Calculated properties

r²SCAN + harmonic transition-state theory predicts that a regular Si-N bond near the interface of nitrided SiO$_2$ on Si(001) (1.5 Å into the amorphous SiO2 from interface 1, total charge 0, reaction: Si-N + HCl → Si-Cl + H-N) (remark: one path at one site in one model; may include a change elsewhere in the stack; only H's modes are counted; no tunnelling; not checked against measurements) has a forward H/D kinetic isotope effect at 125 °C of 2.4, a forward H/D kinetic isotope effect at 400 °C of 1.9, a k$_H$/k$_D$ for the reverse reaction at 125 °C of 4.1 and a k$_H$/k$_D$ for the reverse reaction at 400 °C of 2.4.

r²SCAN + harmonic transition-state theory gives a germanium dangling bond back-bonded to three germanium atoms near the interface of GeO$_2$ with Ge(001) (1.5 Å into the Ge from interface 2, total charge 0, reaction: Ge• + HF → Ge-F + H) (remark: one path at one site in one model; the released atom ends up bonded, not free; only H's modes are counted; no tunnelling; not checked against measurements) a forward H/D kinetic isotope effect at 125 °C of 5.0, a forward H/D kinetic isotope effect at 400 °C of 2.5, a k$_H$/k$_D$ for the reverse reaction at 125 °C of 2.7 and a k$_H$/k$_D$ for the reverse reaction at 400 °C of 1.9.